compound & case & functional & remark & result \\
\hline
slab model of the tetragonal HfO2 (110) surface (P42/nmc, free-standing, 7 cation layers) & Miller indices referred to a 3.6 × 3.6 × 5.2 Å cell, clean surface, symmetry-constrained & one-shot HSE06 on r²SCAN+rVV10 orbitals and geometries & not checked against measurements; keeps its phase only while its symmetry is held; the k-mesh can miss a band edge & bulk-referenced electron affinity (average of the two surfaces) 2.69 eV \\
free-standing Hf0.5Zr0.5O2 slab (parent phase: monoclinic P21/c, orientation: (010), cation layers: 7) & interleaved Hf and Zr atomic planes, adsorbate-free & r²SCAN+rVV10 & not checked against measurements; the k-mesh can miss a band edge & bulk-referenced electron affinity (average of the two surfaces) 3.90 eV \\
free-standing GeO2 in the rutile structure (P42/mnm, (110) slab, thickness = 3 cation layers) & unpassivated & HSE06 on r²SCAN+rVV10 geometries & not checked against measurements; the k-mesh can miss a band edge & bulk-referenced electron affinity (average of the two surfaces) 5.69 eV \\
a free-standing (110) film of 8 cation layers cut from polar orthorhombic (Pca21) ZrO2 & polar axis c, with 3 H2O taken up on each face per 37 Å² cell & r²SCAN+rVV10 & not checked against measurements; sensitive to the arrangement of H; the k-mesh can miss a band edge & bulk-referenced electron affinity (average of the two surfaces) 1.49 eV \\
isolated slab of 6 cation layers cleaved from bulk brookite TiO2 parallel to (001) & Miller indices referred to a 9.2 × 5.4 × 5.1 Å cell, NH substituted for O, 2 per 50 Å² surface cell on each side & one-shot HSE06 on r²SCAN+rVV10 orbitals and geometries & not checked against measurements; sensitive to the arrangement of H; one-shot gaps come out too wide in this compound; the k-mesh can miss a band edge & electron affinity referenced to the mean vacuum level of the two surfaces 3.17 eV; calculated energy band gap (counting any surface states) 4.27 eV \\
5-cation-layer α-Al2O3(0001) slab (corundum, R-3c) in vacuum & indices based on a 4.8 × 4.8 × 13.0 Å unit cell, bare surfaces & r²SCAN+rVV10 & not checked against measurements; the k-mesh can miss a band edge & bulk-referenced electron affinity (average of the two surfaces) -0.38 eV \\